Within DFT (r2SCAN), L12 PuPb3 is found to have a largest spin moment within a sphere of 5.41 μB.